Relaxed structures from a DFT study of a Ga vacancy near the interface of pseudomorphic Al0.5Ga0.5N on GaN(0001)

They can include metastable forms and reference structures, such as a clean host or a free molecule. Learned potentials proposed many of the starting structures, and made any amorphous part.

A periodic cell (Al40Ga119N160, charge +1), relaxed in r2SCAN:
319
Lattice="12.7344 0 0 0 11.0283 0 0 0 25.6158" pbc="T T T"
N 0.035 1.832 0.737
N 6.414 1.814 0.739
N 9.582 1.813 0.675
N 3.22 1.872 0.735
N 1.658 4.586 0.733
N 8.002 4.565 0.69
N 11.192 4.586 0.728
N 6.348 7.306 0.729
N 9.561 7.332 0.73
N 0.014 7.35 0.689
N 1.623 10.111 0.747
N 4.791 10.1 0.699
N 7.97 10.07 0.731
N 11.155 10.094 0.684
N 4.883 4.539 0.793
N 3.227 7.318 0.784
Ga 4.803 0.91 1.336
Ga 8.008 0.88 1.335
Ga 11.171 0.901 1.333
Ga 9.602 3.647 1.322
Ga 7.967 6.403 1.328
Ga 11.162 6.427 1.347
Ga 0.013 9.19 1.34
Ga 6.367 9.155 1.345
Ga 9.572 9.17 1.348
Ga 1.634 0.931 1.362
Ga 0.048 3.671 1.357
Ga 3.268 3.71 1.402
Ga 4.79 6.347 1.415
Ga 1.59 6.434 1.355
Ga 3.212 9.18 1.362
Ga 6.479 3.619 1.451
N 7.997 0.87 3.287
N 11.18 0.91 3.292
N 1.672 0.992 3.319
N 4.831 0.97 3.293
N 9.591 3.643 3.276
N 0.051 3.688 3.312
N 7.909 6.347 3.285
N 11.128 6.431 3.301
N 1.538 6.473 3.308
N 6.331 9.101 3.307
N 0.012 9.222 3.3
N 3.207 9.185 3.317
N 9.546 9.157 3.303
N 3.361 3.933 3.474
N 4.635 6.161 3.477
Ga 6.455 1.918 3.843
Ga 7.914 4.467 3.838
Ga 0.027 1.848 3.939
Ga 9.583 1.81 3.919
Ga 11.154 4.594 3.93
Ga 9.517 7.311 3.926
Ga 12.693 7.388 3.944
Ga 1.611 10.145 3.935
Ga 4.793 10.123 3.94
Ga 7.943 10.061 3.928
Ga 11.136 10.105 3.935
Ga 3.277 1.915 3.967
Ga 1.58 4.674 3.981
N 4.602 4.703 4.002
Ga 6.333 7.243 3.961
Ga 3.111 7.351 3.976
N 4.639 4.676 5.593
N 6.349 1.876 5.81
N 7.907 4.59 5.806
N 9.537 1.841 5.869
N 3.174 1.871 5.894
N 12.717 1.855 5.89
N 1.526 4.636 5.913
N 11.104 4.606 5.881
N 3.118 7.398 5.909
N 6.33 7.352 5.888
N 9.511 7.352 5.877
N 12.691 7.378 5.894
N 1.57 10.141 5.886
N 4.759 10.133 5.885
N 7.93 10.115 5.877
N 11.116 10.118 5.886
Ga 6.301 3.711 6.401
Ga 1.573 0.944 6.527
Ga 4.772 0.945 6.503
Ga 7.938 0.936 6.492
Ga 11.125 0.927 6.523
Ga 3.116 3.712 6.475
Ga 9.509 3.678 6.493
Ga 12.684 3.688 6.537
Ga 7.928 6.424 6.498
Ga 11.105 6.444 6.525
Ga 4.71 6.477 6.474
Ga 3.156 9.234 6.535
Ga 6.345 9.201 6.519
Ga 9.524 9.195 6.519
Ga 12.71 9.215 6.529
Ga 1.536 6.47 6.553
N 7.929 0.936 8.449
N 3.165 3.705 8.427
N 6.309 3.707 8.379
N 9.514 3.688 8.448
N 4.741 6.435 8.427
N 7.931 6.438 8.449
N 1.573 0.938 8.477
N 4.76 0.937 8.452
N 11.12 0.931 8.473
N 12.703 3.688 8.484
N 11.114 6.446 8.477
N 1.559 6.454 8.491
N 3.164 9.211 8.482
N 6.343 9.198 8.466
N 9.525 9.2 8.472
N 12.714 9.208 8.479
Ga 12.71 1.849 9.12
Ga 3.17 1.861 9.092
Ga 6.342 1.867 9.079
Ga 9.526 1.851 9.098
Ga 1.566 4.611 9.106
Ga 4.744 4.612 9.1
Ga 7.918 4.602 9.077
Ga 11.105 4.606 9.112
Ga 3.158 7.368 9.108
Ga 6.34 7.357 9.089
Ga 9.519 7.361 9.109
Ga 12.702 7.372 9.124
Ga 1.569 10.127 9.122
Ga 4.76 10.129 9.109
Ga 7.933 10.124 9.104
Ga 11.119 10.122 9.114
N 3.172 1.855 11.047
N 6.349 1.856 11.04
N 7.934 4.601 11.035
N 6.347 7.36 11.044
N 9.534 1.848 11.052
N 12.715 1.845 11.072
N 1.578 4.604 11.057
N 4.755 4.604 11.051
N 11.117 4.602 11.067
N 3.167 7.361 11.062
N 9.525 7.358 11.064
N 12.716 7.364 11.072
N 1.573 10.119 11.074
N 4.763 10.125 11.059
N 7.938 10.12 11.06
N 11.126 10.119 11.065
Ga 1.581 0.933 11.7
Ga 4.761 0.934 11.701
Ga 7.941 0.932 11.69
Ga 11.122 0.927 11.711
Ga 3.166 3.685 11.709
Ga 6.35 3.687 11.694
Ga 9.525 3.683 11.703
Ga 12.717 3.687 11.699
Ga 1.574 6.441 11.709
Ga 4.76 6.443 11.697
Ga 7.935 6.436 11.7
Ga 11.122 6.442 11.703
Ga 3.172 9.202 11.7
Ga 6.349 9.196 11.703
Ga 9.533 9.2 11.699
Ga 12.715 9.2 11.717
N 7.979 0.944 13.644
N 6.389 3.7 13.646
N 4.798 6.456 13.648
N 1.618 0.945 13.652
N 4.737 0.908 13.668
N 11.102 0.907 13.676
N 0.023 3.701 13.652
N 3.145 3.664 13.673
N 9.507 3.664 13.67
N 1.553 6.42 13.675
N 7.917 6.418 13.667
N 11.164 6.457 13.654
N 3.208 9.214 13.652
N 6.327 9.175 13.669
N 9.572 9.213 13.651
N 12.695 9.179 13.681
Al 3.178 1.844 14.261
Ga 6.36 1.844 14.272
Al 9.541 1.843 14.259
Ga 12.728 1.844 14.274
Al 1.585 4.601 14.261
Ga 4.769 4.601 14.274
Al 7.95 4.6 14.259
Ga 11.134 4.6 14.273
Ga 3.178 7.358 14.274
Al 6.359 7.356 14.259
Ga 9.541 7.357 14.272
Al 12.727 7.357 14.262
Ga 1.587 10.116 14.275
Al 4.769 10.115 14.258
Ga 7.951 10.116 14.271
Al 11.134 10.114 14.263
N 3.152 1.821 16.158
N 9.516 1.82 16.156
N 0.03 1.856 16.234
N 6.396 1.856 16.232
N 1.559 4.577 16.158
N 4.805 4.613 16.233
N 7.924 4.577 16.156
N 11.171 4.612 16.233
N 6.333 7.334 16.156
N 12.701 7.334 16.16
N 3.213 7.371 16.234
N 9.578 7.369 16.233
N 1.622 10.128 16.235
N 4.742 10.092 16.156
N 7.987 10.127 16.232
N 11.108 10.091 16.16
Al 1.598 0.923 16.803
Ga 4.768 0.914 16.807
Al 7.963 0.922 16.8
Ga 11.135 0.916 16.805
Al 0.006 3.679 16.802
Ga 3.176 3.672 16.807
Al 6.372 3.679 16.802
Ga 9.542 3.672 16.805
Ga 1.585 6.429 16.808
Al 4.78 6.436 16.802
Ga 7.95 6.429 16.805
Al 11.147 6.436 16.801
Al 3.189 9.194 16.803
Ga 6.358 9.186 16.806
Al 9.554 9.193 16.8
Ga 12.727 9.186 16.806
N 1.636 0.937 18.701
N 8.001 0.935 18.698
N 0.045 3.694 18.7
N 6.41 3.692 18.699
N 4.817 6.45 18.7
N 11.185 6.451 18.699
N 3.227 9.207 18.702
N 9.592 9.207 18.698
N 4.75 0.896 18.771
N 11.12 0.898 18.768
N 3.16 3.654 18.77
N 9.527 3.654 18.768
N 1.569 6.411 18.771
N 7.932 6.411 18.768
N 6.34 9.167 18.77
N 12.712 9.168 18.77
Ga 0.018 1.84 19.34
Al 3.189 1.833 19.342
Ga 6.382 1.837 19.338
Al 9.555 1.831 19.335
Al 1.599 4.589 19.342
Ga 4.791 4.596 19.34
Al 7.963 4.589 19.337
Ga 11.16 4.595 19.338
Al 0.006 7.346 19.339
Al 6.369 7.344 19.34
Ga 3.2 7.352 19.343
Ga 9.565 7.352 19.337
Ga 1.609 10.111 19.341
Al 4.778 10.102 19.343
Ga 7.973 10.108 19.337
Al 11.147 10.102 19.335
N 3.166 1.815 21.241
N 9.531 1.808 21.232
N 1.579 4.569 21.241
N 7.94 4.567 21.234
N 6.342 7.321 21.239
N 12.717 7.324 21.237
N 4.753 10.082 21.243
N 11.122 10.08 21.231
N 6.413 1.846 21.306
N 0.052 1.85 21.308
N 4.824 4.605 21.308
N 11.194 4.604 21.305
N 3.231 7.361 21.313
N 9.594 7.36 21.304
N 1.641 10.122 21.311
N 8.001 10.116 21.304
Al 1.617 0.917 21.88
Ga 4.781 0.908 21.878
Al 7.979 0.91 21.868
Ga 11.153 0.906 21.864
Al 0.028 3.673 21.877
Ga 3.197 3.667 21.881
Al 6.39 3.668 21.868
Ga 9.561 3.663 21.865
Ga 1.601 6.42 21.881
Al 4.794 6.422 21.883
Ga 7.962 6.419 21.873
Al 11.163 6.428 21.869
Ga 0.008 9.18 21.869
Al 3.203 9.181 21.882
Ga 6.371 9.172 21.875
Al 9.57 9.183 21.867
N 1.662 0.937 23.784
N 8.018 0.922 23.768
N 11.137 0.888 23.827
N 9.546 3.644 23.83
N 0.075 3.692 23.779
N 6.433 3.68 23.768
N 4.828 6.426 23.79
N 7.936 6.398 23.844
N 11.199 6.446 23.767
N 6.346 9.147 23.844
N 3.24 9.191 23.787
N 9.606 9.198 23.766
N 12.723 9.164 23.834
N 4.761 0.892 23.85
N 3.188 3.655 23.855
N 1.582 6.403 23.854
Ga 0.031 1.833 24.396
Al 3.209 1.842 24.428
Ga 6.403 1.83 24.395
Al 9.576 1.82 24.392
Al 1.628 4.585 24.428
Ga 4.83 4.571 24.42
Al 7.983 4.573 24.401
Ga 11.178 4.589 24.388
Al 0.016 7.345 24.404
Ga 3.216 7.336 24.422
Al 6.372 7.327 24.424
Ga 9.573 7.342 24.389
Ga 1.619 10.106 24.402
Al 4.792 10.096 24.411
Ga 7.98 10.091 24.39
Al 11.159 10.097 24.399

A periodic cell (Al40Ga119N160, charge +1), relaxed in r2SCAN:
319
Lattice="12.7344 0 0 0 11.0283 0 0 0 25.6158" pbc="T T T"
N 3.216 1.83 0.666
N 6.395 1.838 0.705
N 9.578 1.849 0.682
N 0.038 1.862 0.742
N 1.61 4.623 0.669
N 4.846 4.625 0.694
N 7.993 4.605 0.664
N 11.189 4.605 0.739
N 0.021 7.369 0.683
N 3.2 7.368 0.708
N 6.39 7.355 0.664
N 9.579 7.362 0.722
N 1.618 10.14 0.736
N 4.797 10.114 0.678
N 7.984 10.114 0.721
N 11.163 10.127 0.683
Ga 3.242 3.702 0.862
Ga 4.822 0.915 1.324
Ga 7.99 0.926 1.348
Ga 11.161 0.933 1.34
Ga 9.568 3.687 1.341
Ga 7.972 6.433 1.327
Ga 1.614 6.468 1.328
Ga 11.167 6.451 1.347
Ga 0.015 9.211 1.33
Ga 3.213 9.203 1.347
Ga 6.39 9.18 1.335
Ga 9.576 9.201 1.345
Ga 1.626 0.945 1.361
Ga 0.043 3.695 1.367
Ga 6.418 3.677 1.4
Ga 4.802 6.454 1.393
N 4.823 0.914 3.287
N 8.018 0.886 3.299
N 11.198 0.948 3.304
N 1.68 1.018 3.33
N 6.507 3.6 3.26
N 0.143 3.722 3.336
N 9.627 3.688 3.298
N 7.982 6.435 3.285
N 1.603 6.482 3.292
N 4.76 6.542 3.263
N 11.175 6.452 3.306
N 0.024 9.234 3.295
N 3.184 9.24 3.302
N 6.4 9.187 3.294
N 9.589 9.189 3.301
Ga 6.427 1.861 3.896
Ga 9.574 1.851 3.921
Ga 7.948 4.585 3.894
Ga 11.177 4.618 3.935
Ga 6.349 7.299 3.898
Ga 9.554 7.35 3.924
Ga 3.227 7.374 3.907
Ga 12.731 7.404 3.938
Ga 1.614 10.139 3.937
Ga 4.814 10.078 3.923
Ga 7.985 10.093 3.925
Ga 11.154 10.134 3.934
Ga 0.042 1.873 3.959
Ga 3.319 1.725 4.073
Ga 1.573 4.781 4.098
N 3.944 4.211 4.585
N 4.594 4.524 5.656
N 6.349 1.781 5.869
N 9.535 1.831 5.885
N 12.719 1.839 5.913
N 7.913 4.584 5.872
N 11.105 4.595 5.893
N 6.33 7.31 5.876
N 9.527 7.339 5.887
N 3.121 7.364 5.877
N 12.707 7.352 5.895
N 1.566 10.101 5.893
N 4.761 10.088 5.886
N 7.946 10.081 5.888
N 11.127 10.107 5.893
N 3.153 1.777 5.972
N 1.506 4.603 5.993
Ga 6.348 3.606 6.431
Ga 7.954 0.889 6.515
Ga 11.115 0.911 6.531
Ga 9.507 3.667 6.514
Ga 7.931 6.416 6.511
Ga 11.111 6.431 6.533
Ga 4.702 6.463 6.464
Ga 3.163 9.192 6.528
Ga 6.356 9.159 6.513
Ga 9.536 9.174 6.525
Ga 12.706 9.187 6.534
Ga 1.531 0.87 6.572
Ga 4.796 0.871 6.565
Ga 2.967 3.557 6.635
Ga 12.639 3.66 6.577
Ga 1.554 6.474 6.58
N 6.318 3.669 8.409
N 4.742 6.404 8.429
N 1.565 0.905 8.513
N 4.759 0.901 8.5
N 7.938 0.908 8.475
N 11.122 0.911 8.484
N 3.15 3.661 8.513
N 9.521 3.666 8.471
N 12.699 3.664 8.517
N 1.565 6.433 8.512
N 7.937 6.422 8.468
N 11.12 6.425 8.488
N 3.164 9.18 8.485
N 6.346 9.172 8.47
N 9.533 9.18 8.482
N 12.714 9.184 8.486
Ga 3.168 1.801 9.149
Ga 6.352 1.834 9.108
Ga 9.528 1.83 9.115
Ga 12.702 1.823 9.149
Ga 4.761 4.588 9.113
Ga 7.923 4.584 9.087
Ga 11.099 4.59 9.135
Ga 3.168 7.342 9.123
Ga 6.344 7.333 9.094
Ga 9.523 7.343 9.119
Ga 12.701 7.353 9.137
Ga 1.57 10.088 9.14
Ga 4.764 10.086 9.127
Ga 7.937 10.096 9.114
Ga 11.12 10.102 9.123
Ga 1.545 4.601 9.152
N 7.936 4.585 11.046
N 3.17 1.83 11.085
N 6.349 1.835 11.063
N 9.536 1.832 11.067
N 12.715 1.828 11.094
N 1.575 4.589 11.087
N 4.755 4.585 11.061
N 11.118 4.588 11.085
N 3.17 7.342 11.074
N 6.347 7.341 11.05
N 9.529 7.342 11.073
N 12.717 7.348 11.083
N 1.575 10.097 11.088
N 4.763 10.101 11.074
N 7.939 10.1 11.07
N 11.129 10.104 11.074
Ga 1.576 0.909 11.721
Ga 4.766 0.909 11.72
Ga 7.944 0.912 11.701
Ga 11.12 0.91 11.725
Ga 3.167 3.669 11.724
Ga 6.352 3.67 11.704
Ga 9.523 3.668 11.713
Ga 12.712 3.67 11.72
Ga 1.575 6.43 11.726
Ga 4.763 6.425 11.707
Ga 7.936 6.42 11.704
Ga 11.122 6.428 11.714
Ga 3.173 9.182 11.714
Ga 6.353 9.175 11.712
Ga 9.534 9.183 11.705
Ga 12.714 9.184 11.728
N 1.615 0.933 13.666
N 4.738 0.897 13.68
N 7.98 0.933 13.652
N 11.101 0.897 13.685
N 0.021 3.691 13.665
N 3.145 3.655 13.683
N 6.388 3.691 13.652
N 9.507 3.655 13.677
N 1.553 6.412 13.685
N 4.798 6.445 13.654
N 7.917 6.409 13.67
N 11.164 6.448 13.661
N 3.207 9.203 13.661
N 6.328 9.165 13.676
N 9.573 9.204 13.655
N 12.694 9.169 13.687
Al 3.178 1.834 14.268
Ga 6.362 1.835 14.277
Al 9.541 1.835 14.263
Ga 12.726 1.835 14.284
Al 1.584 4.592 14.269
Ga 4.77 4.592 14.28
Al 7.949 4.592 14.262
Ga 11.132 4.592 14.279
Ga 3.179 7.348 14.281
Al 6.36 7.347 14.262
Ga 9.541 7.349 14.274
Al 12.726 7.349 14.269
Ga 1.586 10.105 14.283
Al 4.77 10.104 14.264
Ga 7.952 10.106 14.274
Al 11.133 10.105 14.267
N 3.15 1.819 16.161
N 9.516 1.818 16.156
N 0.028 1.854 16.239
N 6.396 1.855 16.233
N 1.558 4.575 16.162
N 4.803 4.611 16.235
N 7.923 4.575 16.155
N 11.17 4.611 16.235
N 6.332 7.331 16.155
N 12.7 7.332 16.161
N 3.212 7.367 16.236
N 9.578 7.369 16.23
N 1.62 10.126 16.238
N 4.742 10.09 16.157
N 7.987 10.126 16.23
N 11.108 10.089 16.159
Al 1.596 0.922 16.803
Ga 4.767 0.914 16.805
Al 7.964 0.921 16.797
Ga 11.132 0.913 16.804
Al 0.004 3.679 16.803
Ga 3.175 3.671 16.808
Al 6.372 3.679 16.8
Ga 9.541 3.67 16.802
Ga 1.583 6.427 16.807
Al 4.78 6.435 16.8
Ga 7.951 6.428 16.801
Al 11.145 6.436 16.799
Al 3.188 9.193 16.799
Ga 6.36 9.185 16.8
Al 9.554 9.192 16.798
Ga 12.725 9.185 16.805
N 1.634 0.943 18.698
N 8.002 0.941 18.69
N 0.042 3.7 18.697
N 6.408 3.699 18.694
N 4.817 6.455 18.694
N 11.183 6.456 18.692
N 3.224 9.213 18.691
N 9.592 9.213 18.691
N 4.748 0.903 18.765
N 11.116 0.903 18.762
N 3.158 3.66 18.769
N 9.526 3.659 18.76
N 1.565 6.416 18.767
N 7.934 6.417 18.758
N 6.342 9.174 18.758
N 12.708 9.175 18.763
Ga 0.012 1.845 19.331
Al 3.186 1.839 19.335
Ga 6.384 1.843 19.327
Al 9.554 1.838 19.33
Al 1.595 4.595 19.336
Ga 4.79 4.602 19.332
Al 7.965 4.596 19.326
Ga 11.155 4.604 19.33
Al -0.001 7.354 19.33
Ga 3.197 7.361 19.328
Al 6.373 7.353 19.325
Ga 9.565 7.36 19.331
Ga 1.605 10.115 19.331
Al 4.779 10.107 19.327
Ga 7.974 10.116 19.329
Al 11.144 10.11 19.331
N 3.162 1.826 21.236
N 9.531 1.824 21.222
N 1.573 4.579 21.237
N 7.942 4.581 21.216
N 6.348 7.338 21.215
N 12.709 7.34 21.223
N 4.753 10.091 21.218
N 11.12 10.096 21.225
N 0.042 1.862 21.294
N 6.416 1.858 21.287
N 4.82 4.618 21.302
N 11.188 4.62 21.292
N 3.227 7.38 21.289
N 9.597 7.376 21.292
N 1.635 10.133 21.293
N 8.005 10.132 21.29
Ga 4.79 0.913 21.849
Al 6.397 3.68 21.848
Al 4.796 6.452 21.848
Al 1.603 0.924 21.856
Al 7.982 0.925 21.86
Ga 11.146 0.92 21.863
Al 0.011 3.682 21.857
Ga 3.192 3.678 21.863
Ga 9.558 3.676 21.86
Ga 1.594 6.445 21.85
Ga 7.966 6.434 21.856
Al 11.159 6.442 21.863
Ga 0.002 9.193 21.861
Al 3.201 9.202 21.86
Ga 6.375 9.19 21.856
Al 9.569 9.198 21.862
N 6.442 3.699 23.739
N 4.833 6.479 23.74
N 1.639 0.944 23.756
N 4.769 0.898 23.809
N 8.021 0.947 23.753
N 11.132 0.91 23.827
N 0.049 3.703 23.756
N 9.544 3.663 23.82
N 1.571 6.434 23.812
N 7.945 6.421 23.812
N 11.198 6.461 23.761
N 3.236 9.224 23.757
N 6.355 9.18 23.814
N 9.608 9.22 23.758
N 12.718 9.183 23.825
N 3.174 3.667 23.871
Al 3.206 1.804 24.346
Al 1.577 4.626 24.348
Ga 4.862 4.639 24.336
Ga 6.402 1.845 24.383
Al 9.569 1.846 24.399
Ga 0.022 1.85 24.394
Al 7.989 4.603 24.394
Ga 11.163 4.608 24.395
Al 0.01 7.367 24.395
Ga 3.209 7.37 24.382
Al 6.391 7.364 24.392
Ga 9.572 7.364 24.387
Ga 1.614 10.118 24.391
Al 4.798 10.108 24.392
Ga 7.985 10.12 24.387
Al 11.156 10.119 24.398

A periodic cell (Al40Ga119N160, charge +1), relaxed in r2SCAN:
319
Lattice="12.7344 0 0 0 11.0283 0 0 0 25.6158" pbc="T T T"
N 1.586 4.639 0.58
N 0.013 1.804 0.69
N 3.164 1.809 0.651
N 6.359 1.83 0.715
N 9.544 1.833 0.684
N 7.958 4.594 0.678
N 3.19 7.341 0.713
N 6.364 7.337 0.679
N 9.559 7.345 0.731
N 12.729 7.346 0.673
N 1.595 10.07 0.706
N 4.773 10.103 0.681
N 7.957 10.105 0.727
N 11.14 10.107 0.678
N 4.733 4.561 0.763
N 11.179 4.566 0.763
Ga 1.597 0.869 1.331
Ga 4.759 0.917 1.321
Ga 7.952 0.922 1.347
Ga 11.141 0.918 1.317
Ga 0.086 3.65 1.255
Ga 3.089 3.651 1.265
Ga 9.545 3.668 1.319
Ga 1.59 6.436 1.306
Ga 7.953 6.427 1.332
Ga 11.157 6.425 1.326
Ga 3.196 9.175 1.34
Ga 6.357 9.175 1.334
Ga 9.556 9.194 1.337
Ga 12.724 9.179 1.324
Ga 6.359 3.674 1.362
Ga 4.777 6.409 1.369
N 0.698 3.428 3.126
N 2.38 3.409 3.109
N 6.501 3.602 3.247
N 1.588 0.747 3.284
N 7.955 0.93 3.306
N 4.734 0.957 3.289
N 11.161 0.954 3.288
N 9.578 3.675 3.292
N 7.971 6.447 3.3
N 11.153 6.449 3.298
N 1.592 6.513 3.285
N 4.787 6.577 3.264
N 3.203 9.184 3.298
N 6.37 9.213 3.298
N 9.558 9.218 3.299
N 12.705 9.175 3.289
Ga 0.081 1.741 3.925
Ga 3.089 1.763 3.933
Ga 9.552 1.836 3.942
Ga 6.331 1.86 3.947
Ga 7.906 4.616 3.945
Ga 6.369 7.351 3.948
Ga 9.53 7.399 3.938
Ga 4.773 10.129 3.932
Ga 7.955 10.121 3.94
Ga 11.147 10.13 3.935
Ga 10.914 4.746 4.038
Ga 3.22 7.364 3.958
Ga 12.726 7.381 3.957
Ga 1.586 10.015 3.951
Ga 1.651 4.829 4.101
N 0.008 1.846 5.873
N 3.167 1.847 5.877
N 6.366 1.841 5.895
N 9.553 1.845 5.892
N 7.973 4.608 5.894
N 11.151 4.605 5.903
N 0.003 7.363 5.907
N 3.182 7.369 5.907
N 6.377 7.369 5.899
N 9.56 7.361 5.891
N 1.59 10.1 5.904
N 4.775 10.125 5.889
N 7.963 10.117 5.892
N 11.146 10.123 5.889
N 1.594 4.642 5.969
N 4.772 4.608 6.057
Ga 1.592 0.913 6.54
Ga 4.771 0.934 6.527
Ga 7.954 0.925 6.532
Ga 11.145 0.929 6.53
Ga 0.011 3.669 6.539
Ga 3.201 3.678 6.532
Ga 6.362 3.688 6.507
Ga 4.782 6.439 6.52
Ga 7.959 6.446 6.537
Ga 3.193 9.204 6.546
Ga 6.367 9.204 6.531
Ga 9.552 9.205 6.536
Ga 12.73 9.205 6.548
Ga 9.534 3.667 6.552
Ga 1.601 6.486 6.596
Ga 11.149 6.466 6.564
N 1.588 0.923 8.487
N 4.772 0.929 8.479
N 7.961 0.926 8.485
N 11.145 0.929 8.48
N 3.174 3.676 8.498
N 6.378 3.68 8.489
N 9.555 3.684 8.489
N 12.731 3.682 8.483
N 7.963 6.443 8.486
N 11.144 6.44 8.499
N 1.592 6.453 8.523
N 4.776 6.454 8.5
N 3.184 9.202 8.496
N 6.369 9.203 8.483
N 9.553 9.198 8.487
N 12.731 9.198 8.494
Ga 3.183 1.841 9.129
Ga 6.366 1.844 9.121
Ga 9.552 1.843 9.126
Ga 12.733 1.843 9.131
Ga 1.592 4.603 9.131
Ga 4.778 4.604 9.108
Ga 7.96 4.606 9.126
Ga 11.143 4.6 9.135
Ga 3.192 7.368 9.145
Ga 6.371 7.366 9.124
Ga 9.547 7.362 9.134
Ga 12.732 7.368 9.148
Ga 1.59 10.115 9.133
Ga 4.779 10.122 9.126
Ga 7.958 10.117 9.126
Ga 11.142 10.121 9.129
N 3.185 1.843 11.078
N 6.364 1.841 11.077
N 9.553 1.845 11.074
N 12.731 1.842 11.081
N 1.592 4.601 11.079
N 4.773 4.599 11.072
N 7.962 4.602 11.075
N 11.141 4.599 11.083
N -0.001 7.36 11.089
N 3.183 7.359 11.093
N 6.371 7.36 11.076
N 9.549 7.357 11.084
N 1.588 10.113 11.085
N 4.778 10.117 11.076
N 7.957 10.113 11.079
N 11.144 10.118 11.077
Ga 1.592 0.925 11.715
Ga 4.774 0.923 11.723
Ga 7.959 0.925 11.71
Ga 11.139 0.924 11.725
Ga 0.001 3.681 11.717
Ga 3.184 3.681 11.72
Ga 6.367 3.682 11.707
Ga 9.548 3.679 11.724
Ga 1.59 6.437 11.728
Ga 4.78 6.437 11.711
Ga 7.957 6.438 11.724
Ga 11.141 6.438 11.719
Ga 3.186 9.2 11.717
Ga 6.366 9.196 11.723
Ga 9.551 9.198 11.714
Ga 12.731 9.198 11.729
N 1.622 0.94 13.663
N 4.744 0.904 13.685
N 7.99 0.94 13.66
N 11.111 0.904 13.686
N 0.031 3.696 13.664
N 3.153 3.661 13.683
N 6.398 3.697 13.658
N 9.519 3.66 13.685
N 1.56 6.417 13.688
N 7.928 6.417 13.685
N 4.808 6.453 13.661
N 11.172 6.453 13.665
N 3.215 9.212 13.665
N 6.336 9.175 13.685
N 9.582 9.211 13.662
N 12.702 9.175 13.689
Ga 0 1.841 14.283
Al 3.184 1.841 14.268
Ga 6.369 1.842 14.28
Al 9.55 1.84 14.269
Al 1.592 4.597 14.269
Ga 4.777 4.597 14.28
Al 7.958 4.597 14.268
Ga 11.142 4.597 14.283
Al -0.001 7.354 14.27
Ga 3.186 7.355 14.28
Al 6.367 7.354 14.268
Ga 9.55 7.356 14.283
Ga 1.593 10.113 14.282
Al 4.776 10.112 14.269
Ga 7.96 10.113 14.281
Al 11.141 10.112 14.271
N 3.15 1.818 16.161
N 9.516 1.819 16.162
N 0.028 1.854 16.238
N 6.397 1.855 16.236
N 1.558 4.575 16.162
N 4.805 4.611 16.236
N 7.925 4.576 16.161
N 11.17 4.611 16.238
N 6.335 7.332 16.161
N 12.7 7.332 16.163
N 3.213 7.368 16.236
N 9.578 7.369 16.238
N 1.621 10.125 16.237
N 4.743 10.09 16.161
N 7.988 10.126 16.237
N 11.107 10.09 16.163
Al 1.596 0.92 16.8
Ga 4.768 0.914 16.805
Al 7.962 0.921 16.802
Ga 11.132 0.913 16.806
Al 0.003 3.678 16.802
Ga 3.176 3.671 16.805
Al 6.372 3.678 16.801
Ga 9.54 3.67 16.807
Ga 1.583 6.428 16.805
Al 4.78 6.434 16.8
Ga 7.95 6.427 16.808
Al 11.145 6.435 16.801
Al 3.188 9.192 16.799
Ga 6.359 9.184 16.806
Al 9.553 9.192 16.803
Ga 12.725 9.185 16.805
N 1.625 0.934 18.693
N 7.992 0.935 18.696
N 0.033 3.693 18.695
N 6.402 3.693 18.695
N 4.811 6.449 18.692
N 11.174 6.449 18.694
N 3.219 9.207 18.692
N 9.583 9.206 18.696
N 4.744 0.897 18.763
N 11.107 0.897 18.765
N 3.151 3.654 18.763
N 9.516 3.654 18.766
N 1.559 6.412 18.765
N 7.926 6.41 18.768
N 6.335 9.167 18.765
N 12.7 9.168 18.763
Ga 0.005 1.837 19.327
Al 3.179 1.83 19.326
Ga 6.374 1.84 19.333
Al 9.543 1.832 19.332
Al 1.586 4.588 19.328
Ga 4.784 4.596 19.329
Al 7.953 4.588 19.335
Ga 11.146 4.596 19.33
Al 6.362 7.345 19.333
Al 12.726 7.346 19.327
Ga 3.193 7.353 19.326
Ga 9.557 7.353 19.334
Ga 1.598 10.107 19.326
Al 4.771 10.102 19.328
Ga 7.965 10.11 19.334
Al 11.135 10.102 19.33
N 3.148 1.808 21.218
N 9.511 1.814 21.227
N 1.555 4.568 21.222
N 7.922 4.568 21.231
N 6.33 7.324 21.227
N 12.691 7.326 21.219
N 4.741 10.081 21.221
N 11.102 10.082 21.223
N 0.028 1.846 21.289
N 6.397 1.852 21.297
N 4.807 4.606 21.291
N 11.17 4.607 21.293
N 3.22 7.364 21.288
N 9.581 7.364 21.299
N 1.622 10.115 21.288
N 7.988 10.121 21.298
Al 1.595 0.909 21.846
Al -0.001 3.668 21.847
Ga 3.178 3.661 21.844
Ga 1.582 6.431 21.837
Ga 4.767 0.905 21.853
Al 7.961 0.915 21.862
Ga 11.128 0.906 21.853
Al 6.368 3.673 21.865
Ga 9.541 3.666 21.863
Al 4.78 6.425 21.861
Ga 7.949 6.423 21.861
Al 11.144 6.427 21.862
Al 3.19 9.185 21.854
Ga 6.357 9.178 21.861
Al 9.552 9.186 21.863
Ga 12.721 9.179 21.852
N 1.626 0.918 23.74
N 0.031 3.681 23.743
N 4.741 0.887 23.813
N 7.992 0.933 23.76
N 11.1 0.889 23.815
N 3.148 3.641 23.805
N 6.396 3.693 23.767
N 9.518 3.651 23.833
N 1.555 6.424 23.792
N 4.81 6.435 23.763
N 7.924 6.407 23.823
N 11.177 6.439 23.767
N 3.224 9.2 23.752
N 6.331 9.159 23.824
N 9.583 9.202 23.762
N 12.693 9.162 23.815
Al 1.588 4.603 24.324
Ga 0.007 1.817 24.354
Al 3.175 1.816 24.369
Ga 6.366 1.832 24.38
Al 9.544 1.828 24.393
Ga 4.767 4.581 24.394
Al 7.953 4.589 24.394
Ga 11.155 4.582 24.387
Ga 3.19 7.345 24.374
Al 6.362 7.338 24.395
Ga 9.553 7.347 24.384
Al 12.731 7.345 24.381
Ga 1.597 10.092 24.369
Al 4.773 10.098 24.392
Ga 7.959 10.104 24.385
Al 11.137 10.101 24.388
